Calculated properties

When the (010) facet of Cs2MgTe2 (Ibam) is calculated with r²SCAN, the ionization energy is 3.6 eV. When La4Ru12Rh3SbAs48 (R-3) is calculated with r²SCAN, the bulk modulus is 128 GPa. When Sr11Ge4N6 (P4/nbm) is calculated with HSE06, the computed least direct gap is 0.43 eV. When NaRhSi (Pnma) is calculated with r²SCAN, the energy of formation is -0.5 eV/atom. We ran HSE06 on Mg6V11TcO36 (Cm) and found that its computed band gap is 2.0 eV. We ran r²SCAN on NaBiO3 (Pnma) and found that its energy of formation is -1.2 eV/atom. We ran HSE06+D3 on LaPSe4 (P21/m) and found that its computed band gap is 1.9 eV. When a helium interstitial defect (He_{i}) in Lu2OsAl3 (P63/mmc) is calculated with r²SCAN, the change of the cell's net moment with one He atom added is 0.00 μB. When Os5B6 (P63/mmc) is calculated with r²SCAN, the shear modulus is 229 GPa and the Young's modulus is 567 GPa. When ZnGa4As4Te (P-3m1) is calculated with r2SCAN+rVV10, the density is 5.45 g/cm³, the energy above competing phases is 102 meV/atom, the cohesive energy is 3.21 eV/atom and the states at Fermi level is 0.21 per eV per atom. When Pd4Sb (C2/m) is calculated with r²SCAN, the energy above competing phases is 30 meV/atom and the states at Fermi level is 0.39 per eV per atom. We ran r²SCAN on PaV2Ge2C (P4/mmm) and found that its volume is 15 Å³/atom.